CrZnSF5 (P1), Al substituting for Zn (4-fold site), 1 in 4 / r2SCAN (remark: doubtful: the run may have ended in a false, metastable or unconverged electronic or spin state) / net spin moment of the cell: 13 μB
SbVO4 (Pbcn) / HSE06 / density: 4.805 g/cm³ / mean distance to the nearest neighbour: 1.777 Å / lattice constant a: 4.991 Å / lattice constant c: 5.313 Å / mean distance from Sb to its 8 nearest neighbours: 2.510 Å; vs experimental value: SbVO4 (P42/mnm): density 5980 kg/m³
Au2Ag7InSn2 (P3m1), neutral Au monovacancy (V(Au)) (next to 6 Ag and 6 Au), 48-atom supercell, elemental reference states / SevenNet-l3i5 (machine-learned potential) / formation energy: 0.5 eV
Pb6Se5 (C2/m), (0 1 0) facet, 12.6 Å thick film / HISS (remark: doubtful: this k-mesh is coarse for a metal) / electron affinity: 4.0 eV
ScCo4Al8 (Immm), Hg substituting for Al (next to 5 Al, 4 Co and 1 Sc), 1 in 16 / HSE06 / density of states within about 0.4 eV of the Fermi level: 0.379 states/eV per atom
TaMo3Se8 (Pmm2) / r2SCAN+D3(BJ) / formation energy: -0.8 eV per atom
KAgOsCl6 (P1) / HSE06 / net spin moment of the cell: 6 μB / largest spin moment on one atom: 1.367 μB
Ni3Pd3C2 (C2) / PET-OMat-S (machine-learned potential) / transverse speed of sound in a polycrystal: 2.332 km/s / elastic Debye temperature: 345.4 K
YAgCu (I4mm), (1 1 0) facet, 5.0 Å thick film / r2SCAN / surface energy: 1.0 J/m²
Mg4IrCu (P4/mmm), (1 0 1) facet, 9.1 Å thick film / r2SCAN / density of states within about 0.2 eV of the Fermi level: 0.382 states/eV per atom
Zr3Ti2Sb3 (P6_3/mcm), Nb at the Ti position (Nb(Ti)), 1 in every 8 substituted / r2SCAN / lattice constant a: 8.297 Å / lattice constant c: 5.588 Å / mean distance from the doped site to its 8 nearest neighbours: 2.895 Å / change in volume per atom: 0.272 %
WCuAl (P3_112), (0001) facet, 10.6 Å thick film / HSE06 / theoretical band gap: 0.0 eV